Formula & Space group & Case & Functional & H atoms taken up per formula unit \\
\hline
calcium orthovanadate & C2/c & element: H & the filling of voids (r2SCAN) & 2 \\